First-principles data

Compound, Symmetry, Case, Theory, Electron affinity [eV]
triclinic TiZnO3 (010), P-1, 9.7 Å film, TM, 3.76
BaSr4O5, C2/m, "(010) surface, 3.7 Å film", r2SCAN+D4, 0.96
monoclinic In2Cs2As2O (110), C2/m, 12.1 Å film, HSE06, 2.05
orthorhombic YAsSe (010), Pnma, 3.9 Å film, HSE12s, 4.84
trigonal HgNaRbF6 (11-20), P312, 8.8 Å film, vdW-DF3-opt1, 7.69
half-Heusler PbPtHf (110), F-43m, 4.5 Å film, HISS, 3.66
orthorhombic Ca2RbCl5 (100), Immm, 8.4 Å film, BLYP+D3(BJ), 1.40
trigonal AuLaAsH (11-20), P3m1, 13.0 Å film, sX-LDA, 4.13